First-principles data

We ran TPSS on InGaSSe (R3m) (remark: doubtful: it includes the strain energy of another functional's geometry) and found that its E_f is -0.52 eV/atom.
When Sr2RuNbO6 (I4/m) is calculated with GGA-PBE, the E_f is -2.43 eV/atom.